Simulation summary

1. Ce6PaO12 (space group R-3): Boltzmann equation in r²SCAN (remark: without scattering by electrons or spins; metallic, and in good metals electrons carry most of the heat; the lattice part leaves out scattering by electrons, so may be too high) lattice thermal conductivity anisotropy κ_max/κ_min at room temperature (r2SCAN) 1.16, lattice thermal conductivity along the least conductive direction at room temperature (r2SCAN) 4.70 W m-1 K-1, BTE-calculated mean phonon thermal conductivity κ_ph at room temperature using the r²SCAN functional 4.95 W m-1 K-1
2. La₃MnFeS₇ (space group P6₃, #173): Boltzmann equation in r²SCAN (remark: without scattering by spins) lattice thermal conductivity anisotropy κ_max/κ_min at room temperature (r2SCAN) 1.35, lattice thermal conductivity along the least conductive direction at room temperature (r2SCAN) 1.48 W m-1 K-1, BTE-calculated mean phonon thermal conductivity κ_ph at room temperature using the r²SCAN functional 1.66 W m-1 K-1